Computed values

[LAK on r²SCAN geometries] a-InGaZnO4 (cooling rate 270 K/ps), O atom (bonded to 2 In, 1 Ga and 1 Zn; 2.45 Å from the defect) at an O vacancy holding one H (charge -1; as H on metal; the missing O was bonded to 1 In and 2 Ga; nearest metals Ga at 1.7 Å, Ga at 1.8 Å, In at 2.5 Å, Ga at 3.4 Å and Zn at 3.4 Å) (remark: such values missed their lab check; a learned potential made the glass; metals trap two of the electrons, and in HSE06 such forms are almost never as stable as charge +1; includes a lasting rearrangement of the glass): quadrupole coupling C_Q of ¹⁷O = 2.34 MHz